Calculated properties

With HSE06 on r2SCAN geometries, we obtain for an H atom (neighbours Zn at 1.54 Å (which has 3 O), Ga at 1.95 Å (5 O); nearest O at 2.40 and 2.52 Å) at an O vacancy holding one H (charge -1; as H on metal; the missing O was bonded to 2 Ga and 2 Zn; nearest metals Zn at 2.0 Å, Ga at 2.0 Å, Zn at 2.0 Å, Ga at 2.4 Å and Zn at 3.3 Å) in InGaZnO₄ in the amorphous phase (remark: such values missed their lab check, which had only other elements; a learned potential made the glass; metals trap two of the electrons, and in HSE06 such forms are almost never as stable as charge +1) a NQCC C_Q for ²H of 0.097 MHz and a quadrupolar asymmetry parameter ηQ of 0.02. With HSE06 on r2SCAN geometries, we obtain for a Zn atom (neighbours O at 1.98, 2.07, 2.08 and 2.15 Å; H at 1.75 Å; nearest metal In at 2.97 Å; 1.75 Å from the defect) at an O vacancy holding two H (charge 0; as two H on metals; the missing O was bonded to 2 In and 1 Ga; nearest metals Ga at 1.8 Å, In at 2.1 Å, Zn at 3.0 Å, In at 3.2 Å and Zn at 3.4 Å) in amorphous indium gallium zinc oxide with an atomic ratio of In:Ga:Zn = 5:1:6 (remark: such values missed their lab check; a learned potential made the glass; includes a lasting rearrangement of the glass) a C_Q(⁶⁷Zn) of -5.6 MHz and a quadrupolar asymmetry parameter ηQ of 0.72. With r2SCAN-D4//ωB97X-D3(BJ), we obtain for the gas-phase dissociative electron attachment e⁻ + i-C3F7CN → CF3CF(CF2)CN + F⁻ (parent molecule: heptafluoroisobutyronitrile) (remark: not checked against measurements) a 0 K thermochemical limit for the reaction of 1.85 eV. With r2SCAN+rVV10, we obtain for non-polar orthorhombic (Pbcn) HfO2 with Ga on 18.8% of the cation sites and compensating vacancies on 4.69% of the O sites (stress-free, one quasi-random Hf26Ga6O61 cell) an average Bader charge per Ga atom of 1.99 e, an average Bader charge per Hf atom of 2.73 e and an average Bader charge per O atom of -1.36 e.